At the DFT-PBEsol level, NiTiSi(110) (F-43m) (slab thickness = 9.8 Å) shows an EA of 4.15 eV.

According to PBEsol+D3(BJ), SnSiO₄(100) (P-42₁m) (slab thickness = 6.8 Å) has an EA of 5.78 eV.

According to HSE06@PBE, a two-dimensional (2D) nanosheet of ZrHfSSe₃ (Pm) (2 ML) has an EA of 4.83 eV.

At the r²SCAN+D3(BJ) level, SiO₂(100) (P2₁) (slab thickness = 4.3 Å) shows an EA of 2.36 eV. In the lab, SiO2 (phase not stated) shows an electron affinity of 0.9 eV.